DFT results

| Formula | Symmetry | System | Functional | Remark | Substitution energy [eV] |
|---|---|---|---|---|---|
| tetragonal ordered W0.375Mo0.625 | P4mm | substitutional Nb on the Mo site (NbMo) (site 2 of 4), site fraction 1/20 | GGA-PBEsol | - | -0.34 |
| NbSnS3Se | P3m1 | Pb substituting for Sn (next to 6 S), 1 in 6 | BEEF-vdW | doubtful: it includes the strain energy of another functional's geometry | 1.48 |
| orthorhombic W7Mo5 | Cmmm | substitutional vanadium on the W site (site 2 of 3), site fraction 1/14 | PET-OMAD-S (machine-learned potential) | - | -0.38 |
| trigonal Cs2LiIrBr6 | P-3m1 | substitutional Se on the Br site (SeBr), site fraction 1/18 | PET-OMat-S (machine-learned potential) | - | 1.65 |
| Sc6OsTe2 | P-62m | Br substituting for Te, 1 in 6 | GGA-PBEsol | - | 0.93 |
| monoclinic ordered KTa0.5Nb0.5O3 | Cm | substitutional Ti on the Nb site (TiNb), site fraction 1/4 | GGA-PBEsol | - | 1.38 |
| tetragonal LaAgIn5 | P4/mmm | substitutional Sr on the La site (SrLa), site fraction 1/4 | PBEsol+D3(BJ) | doubtful: it includes the strain energy of another functional's geometry | 0.64 |
| monoclinic YRu2CP | C2/c | substitutional Sr on the Y site (SrY), site fraction 1/6 | r²SCAN+SOC | doubtful: it includes the strain energy of another functional's geometry | 1.57 |
| orthorhombic silver(I) selenate | Fddd | substitutional Zn on the Ag site (ZnAg), site fraction 1/8 | LDA | doubtful: it includes the strain energy of another functional's geometry | -1.48 |
| triclinic Ti2Ru5Al3 | P-1 | substitutional Cd on the Al site (CdAl) (site 1 of 2), site fraction 1/9 | HSE | - | 3.32 |
| Y2BiO2 | I4/mmm | N substituting for O, 1 in 10 | r²SCAN | - | 4.28 |
| Sr3LaTaAl3O12 | Amm2 | Sn substituting for Al (site 2 of 2), 1 in 6 | PET-MAD-S 1.6 (machine-learned potential) | - | 2.10 |
| WCr2 | Fd-3m | Ni substituting for Cr, 1 in 16 | MS-B86bl | doubtful: it includes the strain energy of another functional's geometry | -0.28 |
| monoclinic niobium tetratelluride | C2/c | substitutional Rh on the Nb site (RhNb), site fraction 1/6 | GGA-PBEsol | doubtful | 2.32 |
| monoclinic NaGeSbO5 | C2/c | substitutional Al on the Ge site (AlGe), site fraction 1/6 | GGA-PBEsol | - | -0.88 |
| rhombohedral Au7In6Sn2 | R3 | substitutional Ge on the In site (GeIn) (11-fold site), site fraction 1/12 | vdW-DF3-opt2 | doubtful: it includes the strain energy of another functional's geometry | 0.31 |
| orthorhombic Ba2ZnSi3 | Fmmm | substitutional Cu on the Zn site (CuZn), site fraction 1/4 | r²SCAN+SOC | doubtful: it includes the strain energy of another functional's geometry | -0.07 |
| Sr5Au2Ga | Fmmm | Hg substituting for Ga, 1 in 4 | rev-vdW-DF2 | doubtful: it includes the strain energy of another functional's geometry | -0.39 |
| orthorhombic Pb6S5Se | Pmmm | substitutional Sb on the S site (SbS) (site 3 of 3), site fraction 1/10 | N12 | doubtful: it includes the strain energy of another functional's geometry | 1.98 |
| rhombohedral MoNiAl10 | R-3 | substitutional Pd on the Ni site (PdNi), site fraction 1/4 | HSE | - | -0.90 |
| Hf2Zr2WC5 | R3m | Na substituting for Hf (site 2 of 2), 1 in 6 | GGA-PBEsol | - | 7.28 |
| Sc3S4 | P-1 | Cl substituting for S (4-fold site), 1 in 16 | BEEF-vdW | doubtful: it includes the strain energy of another functional's geometry | 0.22 |
| Pt3In2 | P63/mmc | Na substituting for In (site 2 of 3), 1 in 16 | SG4 | doubtful: it includes the strain energy of another functional's geometry | 1.90 |
| Pt3Al | P4/mbm | Bi substituting for Pt (site 3 of 3), 1 in 24 | GGA-PBEsol | doubtful: a label or description may not fit the structure that was computed | 1.41 |
| monoclinic ordered Sc0.5Ga0.25Al0.25N | P2/m | substitutional Cd on the Al site (CdAl), site fraction 1/4 | SCAN | doubtful: it includes the strain energy of another functional's geometry | 5.68 |
| monoclinic Ta2WMo2Si3 | C2/c | substitutional Hf on the Ta site (HfTa), site fraction 1/8 | GGA-PBEsol | - | -0.20 |
| double perovskite Sr2InSbO6 | - | substitutional S on the O site (SO) (site 3 of 3), site fraction 1/24 | r²SCAN+D3(BJ) | - | 3.65 |
| monoclinic ordered W0.25Mo0.75S1.75Te0.25 | Pm | substitutional Bi on the Mo site (BiMo) (site 2 of 3), site fraction 1/12 | GGA-PBEsol | doubtful: it includes the strain energy of another functional's geometry | 6.20 |
| orthorhombic YAuAl | Pnma | substitutional Pt on the Au site (PtAu), site fraction 1/8 | MS0 | doubtful: it includes the strain energy of another functional's geometry | -0.78 |
| CdZnTe2 | R3m | Cu substituting for Zn, 1 in 7 | PET-OMat-S (machine-learned potential) | - | 0.91 |
| In2GaSb3 | C2/m | Cd substituting for Ga, 1 in 4 | r²SCAN | - | -0.14 |
| tetragonal SrCuGa2Al | I-4m2 | substitutional Au on the Cu site (AuCu), site fraction 1/5 | r²SCAN | - | -0.78 |